We ran hybrid DFT (HSE06) on the B 1s core level of monoclinic Al7BN8 (Cm) and found that its core-electron binding energy (CEBE) measured from the VB top is 188.66 eV.